ZrNbGa (P4/nmm), neutral V_{Nb} defect, relative to the pure elements, supercell of 24 atoms by HSE06 (remark: doubtful: it includes the strain energy of another functional's geometry) => formation energy 2.73 eV
Hf₈PtAu₁₅Al₈ (F-43m) by revTPSS (remark: doubtful) => density of states within about 0.4 eV of the Fermi level 0.278 states/eV per atom
PtSSe, Br_{Se} defect in a sheet, on 1 of 12 sublattice sites by HSE06 (remark: doubtful: a missing or small moment may come from starting with too little spin, or none) => calculated widest gap near the Fermi level 1.982 eV, calculated gap between filled and empty levels 0.000 eV
RhAsS (001) (P2₁3), 14.4 Å thick layer by HSE06 => calculated smallest direct gap 0.979 eV
Pd₃Cu₁₃ (Amm2), neutral Pd_{Cu} defect (site 6 of 7), supercell of 32 atoms by LDA => density of states within about 0.4 eV of the Fermi level 0.324 states/eV per atom
AgTeI (C2/m), (010) surface, 10.5 Å film by r²SCAN => work function 5.60 eV
BaSrCd4 (F-43m) by PBEsol => volume 27.6 Å³ per atom
CoPt4 (I4/m), (110) surface, 8.6 Å film by r²SCAN => density of states within about 0.2 eV of the Fermi level 1.187 states/eV per atom, spin polarisation near the Fermi level -18.01 %, largest spin moment on one atom 2.217 μB